Simulation summary

AuGaGeSe4 in I-4, tetragonal; PBE+D3(BJ) (remark: doubtful: it includes the strain energy of another functional's geometry); formation energy per atom -0.28 eV per atom
Cd3ZnSeS3 in Pmm2; Stillinger-Weber (force field); B_0 65 GPa
Ti-Au compound TiAu2 in I4/mmm, tetragonal, Zr incorporated on the Ti sublattice (ZrTi), under -0.8% of biaxial strain in the (001) plane, 11.1% Zr; PBEsol; near-Fermi-level density of states (DOS, window half-width ≈ 0.4 eV) 0.615 states/eV per atom; spin polarization near the Fermi level 21.46 %; total spin magnetic moment of the cell 2.882 μB; largest local magnetic moment (spin contribution) 0.325 μB
Au (gold) in Fm-3m, cubic, (111)-oriented surface, 4.7 Å film; PBE+SOC; near-Fermi-level density of states (DOS, window half-width ≈ 0.2 eV) 0.327 states/eV per atom
α-zirconium nitride bromide, sheet, 1 layer; LDA; electron affinity χ 4.87 eV
Ge3Si2C3 in P3m1, trigonal, neutral C-site vacancy (VC) (site 1 of 3), 32-atom cell; PBE; largest displacement of a host atom 0.168 Å
L10 iron palladium(110) surface, 9.6 Å film; PBE; work function 4.55 eV
Na3Y3Se2S4 in P-1, triclinic; PBEsol; static ε_r 13.7
Li2Mg in Cmcm, Sn substituting for Mg, 1 in 12; PBE; near-Fermi-level density of states (DOS, window half-width ≈ 0.4 eV) 0.446 states/eV per atom
In2PAs in R3m, (11-20) surface, 8.6 Å film; r2SCAN (remark: doubtful: it includes the strain energy of another functional's geometry); surface energy per unit area 0.62 J/m2
Mg3S2Te in P3m1, trigonal, Al incorporated on the Mg sublattice (AlMg) (next to 1 S and 3 Te), 1 in 12; r2SCAN (remark: doubtful); energy of substitution 2.31 eV
scandium aluminum nitride (Sc2AlN3) in I4/mmm, tetragonal, neutral Al on the Sc site (AlSc), 30-atom cell; HSE06; computed largest E_g near the Fermi energy 1.568 eV; computed electronic gap between occupied and empty levels 1.568 eV
rhombohedral moly disulfide, sheet, 1 layer; PBEsol (remark: doubtful); directional harmonic mean hole mass ⟨1/m_h*⟩⁻¹ 3.162 m_0
Ga2TeSe in R3m, rhombohedral, sheet, 1 layer; r²SCAN+D3(BJ) (remark: doubtful); electron affinity χ 3.60 eV
indium gallium nitride (InGaN2) in P3m1, trigonal, (11-20)-oriented surface, 5.0 Å film; PBE+D3(BJ); electron affinity χ 4.46 eV
Bi2Te3 in R-3m, sheet, 2 layers; PBE+D3(BJ); cleavage energy E_cl 0.46 J/m2
galena (lead monosulfide); HSE06; computed bandgap energy 0.75 eV; vs experiment: band gap = 0.41 eV (cubic, 298 K)
PbSi2Ge3 in Imm2, orthorhombic; PET-OMat-S (machine-learned potential); volume 25.4 Å³/atom
potassium palladium oxide (KPd2O3) in R-3m, rhombohedral, neutral O-site vacancy (VO), 24-atom cell; r2SCAN; average displacement of first-nearest-neighbor atoms away from the defect site -0.077 Å; largest displacement of a host atom 0.150 Å
indium gallium selenide (InGaSe2), sheet; LDA; computed largest E_g near the Fermi energy 1.299 eV; computed electronic gap between occupied and empty levels 1.299 eV
WSiC2 in P3m1, neutral C vacancy (next to 4 W), 32-atom cell, from the pure elements; vdW-DF-C09 (remark: doubtful: it includes the strain energy of another functional's geometry); ΔE_f -0.13 eV
As4P3Br3, sheet; HSE06 (remark: doubtful); E_vac − E_VBM 5.85 eV
magnesium zinc oxide (Mg3ZnO4) in Cmmm, orthorhombic; BLYP+D3; formation energy per atom -2.74 eV per atom
Ag4AlGa3Se4Te4 in C2, monoclinic; PBEsol; Al–neighbour distance averaged over the 4 closest atoms 2.520 Å; Ga–neighbour distance averaged over the 4 closest atoms 2.531 Å